First-principles data

amorphous Ga-Zn mixed oxide with a molar Ga-to-Zn ratio of 2:1, Ga atom (bonded to 4 O at 1.83 to 1.86 Å), defect-free, quenched sample 4
functional: LAK on r2SCAN geometries
remark: such values missed their lab check; a learned potential made the glass
⁷¹Ga quadrupolar coupling constant C_Q: -12.5 MHz

amorphous In-Ga mixed oxide with a molar In-to-Ga ratio of 1:5, Ga atom (bonded to 4 O; to 5 O without the defect; 3.81 Å from the defect) at an O vacancy holding one H (charge +1; as H on metal; the missing O was bonded to 3 Ga; nearest metals Ga at 2.0 Å, Ga at 2.1 Å, Ga at 2.2 Å, In at 3.5 Å and In at 3.7 Å)
functional: r2SCAN meta-GGA
remark: such values missed their lab check; a learned potential made the glass
⁷¹Ga quadrupolar coupling constant C_Q: 28.6 MHz
quadrupolar asymmetry: 0.31

amorphous In-Ga-Zn oxide (In:Ga:Zn = 1:4:1), Ga atom (bonded to 5 O; 2.40 Å from the defect) at interstitial H (charge +1; as a hydroxyl; nearest metals Ga at 2.4 Å, Ga at 2.4 Å, Ga at 2.7 Å, In at 3.1 Å and Ga at 3.1 Å)
functional: LAK on r2SCAN geometries
remark: such values missed their lab check; a learned potential made the glass
⁷¹Ga quadrupolar coupling constant C_Q: 13.1 MHz